{"compound": "NH-covered Al/Co-terminated CoAl(110)", "system": "periodic surface cell of 0.91 square nanometres", "method": "RPBE//rev-vdW-DF2", "remark": "not checked against measurements; the program warned about an electronic state", "adlayer formation energy per adsorbate at 11.0/nm², with gaseous NH3 and H2 as reference states [eV]": 0.28}
{"compound": "F adlayer on γ-TiAl (110), Al termination", "system": "periodic surface cell of 1.37 square nanometres", "method": "RPBE//rev-vdW-DF2", "remark": "not checked against measurements; the surface itself rearranges; at best metastable in rev-vdW-DF2; lies above a mixture of thinner and denser layers in rev-vdW-DF2; may be far too high, as forms that rebuild the surface were set aside", "adlayer formation energy per adsorbate at 21.2/nm², with gas-phase F2 as the reference state [eV]": -4.00}
{"compound": "SiH adlayer on the Mo(321) surface", "system": "periodic surface cell of 1.11 square nanometres", "method": "optB88-vdW//rev-vdW-DF2", "remark": "at best metastable in rev-vdW-DF2", "adlayer formation energy per adsorbate at 16.2/nm², with gaseous SiH4 and H2 as reference states [eV]": -0.72}
{"compound": "an adlayer of CHC on N-terminated ε-TaN(10-11)", "system": "1.12 nm² cell", "method": "r2SCAN+rVV10//rev-vdW-DF2", "remark": "not checked against measurements; the surface itself rearranges; at best metastable in rev-vdW-DF2; lies above a mixture of thinner and denser layers in rev-vdW-DF2", "adlayer formation energy per adsorbate at 8.0/nm², with gaseous CH4 and H2 as reference states [eV]": 3.57}
{"compound": "CH3CH(CH3)O-covered N/Ti-terminated TiN(100)", "system": "periodic surface cell of 1.07 square nanometres", "method": "r2SCAN+rVV10//rev-vdW-DF2", "remark": "not checked against measurements; lies above a mixture of thinner and denser layers in rev-vdW-DF2", "adsorbate formation energy, averaged over all adsorbates at 1.9/nm², with respect to CH4(g), H2O(g) and H2(g) [eV]": 0.80, "adsorbate formation energy, averaged over all adsorbates at 2.8/nm², with respect to CH4(g), H2O(g) and H2(g) [eV]": 0.77}
{"compound": "adlayer of iPr-amd on Ni-terminated δ-Ni2Si(100) (axes b < a < c)", "system": "1.57 nm² cell, iPr-amd: N,N'-diisopropylacetamidinate", "method": "optB88-vdW//rev-vdW-DF2", "remark": "not checked against measurements; a forced packing, past saturation", "adsorbate formation energy, averaged over all adsorbates at 2.5/nm², with respect to CH4(g), NH3(g) and H2(g) [eV]": 6.10}
{"compound": "atomic fluorine adsorbed as a layer on W(110)", "system": "periodic surface cell of 1.14 square nanometres", "method": "rev-vdW-DF2", "adlayer formation energy per adsorbate at 0.9/nm², with gas-phase F2 as the reference state [eV]": -3.90, "adlayer formation energy per adsorbate at 2.6/nm², with gas-phase F2 as the reference state [eV]": -3.96, "adlayer formation energy per adsorbate at 5.3/nm², with gas-phase F2 as the reference state [eV]": -3.98, "adlayer formation energy per adsorbate at 7.9/nm², with gas-phase F2 as the reference state [eV]": -3.97, "adlayer formation energy per adsorbate at 10.5/nm², with gas-phase F2 as the reference state [eV]": -3.93, "adlayer formation energy per adsorbate at 14.1/nm², with gas-phase F2 as the reference state [eV]": -3.86}
{"compound": "NH adlayer on the Cu(111) surface", "system": "periodic surface cell of 0.9 square nanometres", "method": "RPBE//rev-vdW-DF2", "remark": "the surface itself rearranges; at best metastable in rev-vdW-DF2; may be far too high, as forms that rebuild the surface were set aside", "adlayer formation energy per adsorbate at 10.0/nm², with gaseous NH3 and H2 as reference states [eV]": 1.69, "adlayer formation energy per adsorbate at 11.1/nm², with gaseous NH3 and H2 as reference states [eV]": 1.84}